With HSE06 + spin-orbit coupling, we obtain for orthorhombic Cs₂Te₅ (space group Cmcm, orthorhombic) a ratio of electrical conductivity to relaxation time at 600 K without doping of 0.0019 ×10¹⁸ per Ω m s and a ratio of electrical conductivity to relaxation time at 900 K without doping of 0.053 ×10¹⁸ per Ω m s.